DFT results

crystal & space group & functional & remark & result \\
\hline
PdNb₄S₈ & #194 & r2SCAN & metallic, and in good metals electrons carry most of the heat & K/G 2.07; longitudinal acoustic velocity 5.12 km/s; transverse sound velocity 2.78 km/s; average sound velocity 3.10 km/s; Debye temperature θD 349 K; minimum lattice thermal conductivity 0.85 W/m-K \\
Pa₂MoSi₂ & #127 & r2SCAN & - & shortest Si–Si distance 2.42 angstrom; shortest Mo–Si distance 2.66 angstrom; shortest Pa–Si distance 2.85 angstrom \\
MgMnWO6 & P42nm & r²SCAN+U & - & Néel transition temperature 30 K; magnetic transition temperature (MFA) 39 K; ΘCW -1.3 K; magnon bandwidth 9.3 meV; highest magnon speed 2.1 km/s \\
PtRuO₄ & #109 & r2SCAN & - & modulus of rigidity (G) 95.4 GPa; Young modulus 256 GPa; Poisson's ratio ν 0.34; theoretical density 9.31 g/cm³; bulk modulus B 260 GPa; A^U 4.9 \\
AgScW₂O₈ & #15 & r2SCAN & - & Bader partial charge averaged over Ag sites 0.79 e; Bader partial charge averaged over Sc sites 2.18 e; Bader partial charge averaged over W sites 3.10 e; Bader partial charge averaged over O sites -1.15 e \\
K₅AuO₂I₂ & #55 & r²SCAN+rVV10 & - & pressure coefficient of the band gap dE_g/dP 145 meV/GPa; calculated band gap volume deformation potential -3.92 eV; calculated derivative of the smallest direct gap with respect to ln V -4.21 eV; bulk modulus B 27.0 GPa \\
AuAsOSe & P21 & r2SCAN & - & electron mass 4° off the a-axis 0.58 m_e; me*[010] 0.94 m_e; effective electron mass at 4° to the ab-plane normal 6.0 m_e \\
La2WO6 & P2/c & r2SCAN & - & number of electrons in occupied 2p states per O atom 4.8; barycentre of the filled part of the O 2p band referenced to the valence band edge Ev -1.95 eV \\
Nb5Ge3 & I4/mcm & r2SCAN & metallic, and in good metals electrons carry most of the heat & electronic thermal conductivity LσT at 300 K (Wiedemann–Franz) 21 W/m-K; K/G 1.85; longitudinal acoustic velocity 6.20 km/s; transverse sound velocity 3.47 km/s; average sound velocity 3.87 km/s; Debye temperature θD 451 K; minimum lattice thermal conductivity 1.1 W/m-K \\
Ba₆Bi₂PTe & #14 & r²SCAN+rVV10 & - & formation energy from the elements -1.28 eV/atom \\
Sc5Hf & C2/m & r2SCAN & - & plasma energy ħω_p 2.03 eV; rms electron group velocity at EF 1.74 ×10⁵ m/s; figure of merit ρ0λ 22.9 ×10⁻¹⁶ Ω m²; minimum plasma frequency 1.86 eV; maximum plasma frequency 2.17 eV; product of resistivity and electron mean free path along the most favourable axis 20.5 ×10⁻¹⁶ Ω m² \\
Y₆MgIn & #123 & r2SCAN & - & formation energy from the elements -0.15 eV/atom \\